ordered Zn0.6Hg0.4Te (R3m, no. 160); Stillinger-Weber (force field) (remark: without LO-TO splitting); highest optical phonon frequency at Γ 270 1/cm
CsLi2F3 (Immm); hybrid DFT (HSE06) (remark: without LO-TO splitting); highest optical phonon frequency at Γ 421 1/cm
ordered HgS0.8Te0.2 (I-4m2, no. 119); DFT-PBEsol (remark: without LO-TO splitting); highest optical phonon frequency at Γ 257 1/cm
In5Ga2Sb3As4 (R3m), -2.4% uniaxial strain along [0001]; DFT (r2SCAN) (remark: without LO-TO splitting); highest optical phonon frequency at Γ 254 1/cm
BeCu2SnSeS3 (P1), at 20 GPa; PET-MAD-S 1.6 (machine-learned potential) (remark: without LO-TO splitting); highest optical phonon frequency at Γ 688 1/cm
HfTe2 (hafnium telluride) (P-3m1, no. 164), 1 GPa; r²SCAN+D3(BJ) (remark: without LO-TO splitting); highest optical phonon frequency at Γ 186 1/cm
SBr (Aea2), at 2 GPa; r²SCAN+D3(BJ) (remark: without LO-TO splitting); highest optical phonon frequency at Γ 566 1/cm
Ag-Cu-Al compound Ag2CuAl3 (Cmmm, no. 65); PET-OMat-S (machine-learned potential) (remark: without LO-TO splitting); highest optical phonon frequency at Γ 282 1/cm
Y5InN6 (P2/m), +2.4% biaxial strain in the (010) plane, other dimensions held; hybrid DFT (HSE06) (remark: without LO-TO splitting); highest optical phonon frequency at Γ 561 1/cm
Ba-Pt compound Ba4Pt (Pm-3m, no. 221); SevenNet-0 (machine-learned potential) (remark: without LO-TO splitting); highest optical phonon frequency at Γ 68 1/cm
ordered Sc0.625Al0.375N (Pmmm, no. 47); DFT (r2SCAN) (remark: without LO-TO splitting); highest optical phonon frequency at Γ 768 1/cm
B2NP (P3m1, no. 156), biaxial ε∥ = +1%, (10-10) plane; DFT-PBEsol (remark: without LO-TO splitting); highest optical phonon frequency at Γ 944 1/cm
Y-La-In-Sn compound YLaInSn (F-43m, no. 216), same cell size and shape as CaLaInSn; DFT (r2SCAN) (remark: without LO-TO splitting); highest optical phonon frequency at Γ 110 1/cm
CrB-type YSi (Cmcm, no. 63), -4.5% axial strain in the [010] direction; DFT-PBEsol (remark: without LO-TO splitting); highest optical phonon frequency at Γ 375 1/cm
ordered Ba1.5Sr0.5PbS4 (C2, no. 5), same cell size and shape as Ba3SrSn2S8; DFT (r2SCAN) (remark: without LO-TO splitting); highest optical phonon frequency at Γ 314 1/cm
LaCuS2 (lanthanum copper sulfide) (P3m1, no. 156), strained +0.75% in shear between [0001] and [1-100]; DFT-PBEsol (remark: without LO-TO splitting); highest optical phonon frequency at Γ 326 1/cm
InGa2AlN2As2 (Pm), at 2 GPa; DFT (r2SCAN) (remark: without LO-TO splitting); highest optical phonon frequency at Γ 548 1/cm
Ti-Nb-Au compound TiNbAu (P4/nmm, no. 129), 4 GPa; DFT-PBEsol (remark: without LO-TO splitting); highest optical phonon frequency at Γ 257 1/cm
CaMo2O4 (I41/amd), +2.4% uniaxial strain along [100]; DFT-PBEsol (remark: without LO-TO splitting); highest optical phonon frequency at Γ 588 1/cm
Mn-Co-Sn compound Mn2CoSn (F-43m, no. 216); DFT-PBEsol (remark: doubtful; without LO-TO splitting); highest optical phonon frequency at Γ 245 1/cm
ordered Sn0.5Ge3.5C (I-4m2, no. 119), biaxial ε∥ = +1%, (100) plane; DFT (r2SCAN) (remark: without LO-TO splitting); highest optical phonon frequency at Γ 507 1/cm
Bi4Sb2S3 (P-3m1, no. 164), +2.25% (0001) biaxial strain, out-of-plane dimension fixed; PET-OMat-S+D3(BJ) (machine-learned potential) (remark: without LO-TO splitting); highest optical phonon frequency at Γ 207 1/cm
RbMg3ZnPAs2 (Pmm2), on the lattice of CsMg3ZnPAs2; DFT-PBEsol (remark: without LO-TO splitting); highest optical phonon frequency at Γ 319 1/cm
Fe-Pd-Pt compound FePdPt2 (P4/mmm, no. 123); PET-OMat-S (machine-learned potential) (remark: without LO-TO splitting); highest optical phonon frequency at Γ 205 1/cm